{"formula": "InAlP2 (P-4m2) with Sn on 12.5% of the In sites (1.4×10²¹ cm⁻³)", "case": "ordered alloy, periodic array of neutral dopants, at the undoped r2SCAN lattice, no spin-orbit coupling", "xc": "HSE06 on r2SCAN geometries", "remark": "not checked against measurements", "energy of the conduction valley at 0.21 of the way from Γ to Z relative to the band edge (undoped host) [eV]": 0.135, "change on doping in the energy of the conduction valley at 0.21 of the way from Γ to Z relative to the band edge [eV]": -0.027, "energy of the conduction valley at R relative to the band edge (undoped host) [eV]": 0.323}